DFT results

At the PBEsol level, Tl2HgClF (I-4m2) (remark: doubtful: the cell and its end members may not have kept one structure) shows an energy of mixing from HgTl2F2 and HgTl2Cl2 in the I4/mmm structure of 90.01 meV/atom.